First-principles data

Compound, Space group, Case, Functional, γ_surf [J m⁻²]
Pd-Au-Sn compound Pd8AuSn2, C2/m, "(100)-oriented surface, 13.3 Å slab", DFT (r2SCAN), 1.35